Compound & Symmetry & System & Method & Remark & Result & expt. \\
\hline
rock-salt yttrium monoarsenide & Fm-3m & uniaxial strain ε = -2.25% along [001] & DFT-PBE & - & density of states N(E) averaged over approximately E_F ± 0.2 eV 0.112 states/eV per atom; strain energy E_s 7.417 meV/atom; uniaxial normal stress (compression negative) -4.438 GPa & - \\
Hg5ZnP2BiAs & Amm2 & - & DFT-PBE & doubtful & density of states N(E) averaged over approximately E_F ± 0.2 eV 0.174 states/eV per atom & - \\
CoCu3Al3 & R3m & +1.2% biaxial strain in the (0001) plane & DFT (LDA) & - & density of states N(E) averaged over approximately E_F ± 0.2 eV 0.519 states/eV per atom; DOS spin polarization near E_F -9.51 %; maximum local spin moment 0.459 Bohr magnetons & - \\
HfNiSi2 & Pmn2_1 & uniaxially strained by +1.5% along [100], zero transverse strain & DFT-PBE & - & density of states N(E) averaged over approximately E_F ± 0.2 eV 0.291 states/eV per atom; strain energy E_s 2.442 meV/atom; uniaxial normal stress (compression negative) 3.822 GPa & - \\
Ba2RuNbO6 & P4/mmm & (110) in-plane biaxial strain of -1.5% & LDA (VWN) & - & density of states N(E) averaged over approximately E_F ± 0.2 eV 0.455 states/eV per atom; maximum local spin moment 0.001 Bohr magnetons & - \\
WVO4 & Cmmm & (001) in-plane biaxial strain of +1% & DFT-PBEsol & - & density of states N(E) averaged over approximately E_F ± 0.2 eV 0.540 states/eV per atom & - \\
B4N3Sb & Imm2 & - & DFT (LDA) & - & density of states N(E) averaged over approximately E_F ± 0.2 eV 0.262 states/eV per atom & - \\
LaAl2 (lanthanum dialuminide) & Fd-3m & constrained to the ScAl2 lattice & PW91 & - & density of states N(E) averaged over approximately E_F ± 0.2 eV 0.566 states/eV per atom & - \\
HfMoCN & R3m & - & revPBE & - & density of states N(E) averaged over approximately E_F ± 0.2 eV 0.396 states/eV per atom; avg. Fermi velocity v_F 5.077 10⁵ m/s & - \\
MoP2 (molybdenum diphosphide) & C2/m & uniaxial strain ε = -2% along [010] & DFT (LDA) & - & density of states N(E) averaged over approximately E_F ± 0.2 eV 0.204 states/eV per atom; strain energy E_s 5.784 meV/atom; uniaxial normal stress (compression negative) -6.600 GPa & - \\
FeCoNi & I4mm & -2% biaxial strain in the (100) plane & DFT (LDA) & - & density of states N(E) averaged over approximately E_F ± 0.2 eV 1.216 states/eV per atom; avg. Fermi velocity v_F 2.544 10⁵ m/s; DOS spin polarization near E_F -57.74 %; maximum local spin moment 2.392 Bohr magnetons & - \\
HfB2 & P6/mmm & on the lattice of AlB2 & rSCAN & - & density of states N(E) averaged over approximately E_F ± 0.2 eV 0.080 states/eV per atom & - \\
Ag6GaBi & Pmm2 & (001) in-plane biaxial strain of -0.75% & DFT-PBEsol & - & density of states N(E) averaged over approximately E_F ± 0.2 eV 0.288 states/eV per atom; ⟨σ_∥⟩ (tension positive) -0.816 GPa & - \\
TiNiSi4 & R-3m & +1% uniaxial strain along [11-20], other dimensions held & DFT (r2SCAN) & - & density of states N(E) averaged over approximately E_F ± 0.2 eV 0.317 states/eV per atom & - \\
CuSnO2 & - & two-dimensional (2D) nanosheet, in-plane strain: +2.4%, biaxial & RPBE & - & density of states N(E) averaged over approximately E_F ± 0.2 eV 0.385 states/eV per atom; strain energy E_s 12.62 meV/atom & - \\
Hf2Nb3 & Fmmm & - & DFT (LDA) & - & density of states N(E) averaged over approximately E_F ± 0.2 eV 1.602 states/eV per atom & - \\
TiHfSe2Te2 & Pm & - & PBE+D3(BJ) & doubtful & density of states N(E) averaged over approximately E_F ± 0.2 eV 0.313 states/eV per atom & - \\
FeCo2Ni & Cmmm & (001) in-plane biaxial strain of -1% & DFT (LDA) & - & density of states N(E) averaged over approximately E_F ± 0.2 eV 0.936 states/eV per atom; avg. Fermi velocity v_F 2.946 10⁵ m/s; DOS spin polarization near E_F -68.95 %; maximum local spin moment 2.684 Bohr magnetons & - \\
SnWSe4 & P2/m & - & DFT (LDA) & - & density of states N(E) averaged over approximately E_F ± 0.2 eV 0.399 states/eV per atom & - \\
HfZr2TiN4 & C2/m & - & rev-vdW-DF2 & - & density of states N(E) averaged over approximately E_F ± 0.2 eV 0.380 states/eV per atom & - \\
cubic SrRuO3 & Pm-3m & at 2.5 GPa & DFT (LDA) & - & density of states N(E) averaged over approximately E_F ± 0.2 eV 0.915 states/eV per atom; DOS spin polarization near E_F 6.74 %; maximum local spin moment 0.372 Bohr magnetons & SrRuO3 (perovskite, Pnma) at ambient pressure: ordered moment = 1.4 μB (for Ru, neutron diffraction) \\
TiWN & Cm & - & DFT (r2SCAN) & - & density of states N(E) averaged over approximately E_F ± 0.2 eV 0.339 states/eV per atom & - \\
PdCoOS & R3m & (11-20) in-plane biaxial strain of +2% & DFT-PBE & doubtful & density of states N(E) averaged over approximately E_F ± 0.2 eV 0.428 states/eV per atom & - \\
Mn3Ni3SbP2 & P-6 & constrained to the Mn3Ni3AsP2 lattice & DFT (r2SCAN) & - & density of states N(E) averaged over approximately E_F ± 0.2 eV 0.588 states/eV per atom; DOS spin polarization near E_F -15.64 %; maximum local spin moment 2.961 Bohr magnetons & - \\
CuZnF4 & Cmmm & - & DFT (LDA) & - & density of states N(E) averaged over approximately E_F ± 0.2 eV 0.434 states/eV per atom; DOS spin polarization near E_F -99.91 %; maximum local spin moment 0.718 Bohr magnetons & - \\
TiMo3Ru4 & Cmmm & constrained to the TiNb3Ru4 lattice & DFT-PBE & - & density of states N(E) averaged over approximately E_F ± 0.2 eV 0.732 states/eV per atom & - \\
Zr2MoN3 & Immm & - & DFT (r2SCAN) & - & density of states N(E) averaged over approximately E_F ± 0.2 eV 0.393 states/eV per atom & - \\
Cu2MnGaSe4 & I-4 & -1% uniaxial strain along [001] & DFT (LDA) & - & density of states N(E) averaged over approximately E_F ± 0.2 eV 0.317 states/eV per atom; DOS spin polarization near E_F 99.89 %; maximum local spin moment 4.205 Bohr magnetons & - \\
LuTiSeO6 & P312 & at a pressure of 8 GPa & DFT-PBEsol & doubtful: the average over energy may be far from the value at the Fermi level itself, and can even change the other way & density of states N(E) averaged over approximately E_F ± 0.2 eV 0.462 states/eV per atom & - \\
SnHfSSe3 & Pm & - & r2SCAN+D3(BJ) & doubtful & density of states N(E) averaged over approximately E_F ± 0.2 eV 0.079 states/eV per atom & - \\
TaNbC2 & P-6m2 & - & DFT-PBE & - & density of states N(E) averaged over approximately E_F ± 0.2 eV 0.460 states/eV per atom & - \\
NiCoIrAl3 & P4mm & - & DFT-PBE & - & density of states N(E) averaged over approximately E_F ± 0.2 eV 0.372 states/eV per atom; DOS spin polarization near E_F 24.62 %; maximum local spin moment 0.551 Bohr magnetons & - \\